Q: What does HSE06-D3(BJ)//r2SCAN+rVV10 give for the etch step (*O)HfF3 + H2O(g) → *OH + HfF3(OH)(g) (H2O breaking the last Hf-O back bond; once the site has reacted with 2 HF; Hf in place of the reacting Si atom; the site also has a dative bond to *OH) on α-cristobalite SiO2(101) with 4.9 single silanols per nm² (1.63 nm² cell) (remark: r2SCAN+rVV10 missed its lab check on barriers; a higher saddle may lie on the way; a lower path may exist; the products lie above the transition state; the reference surface relaxed to a lower form; the saddle covers only part of the step)?
A: The Ea (from the adsorbed state) is 1.22 eV, the ETS (relative to separated reactants) is 0.46 eV and the overall energy barrier (largest increase from any state to a subsequent one, including desorption) is 2.19 eV.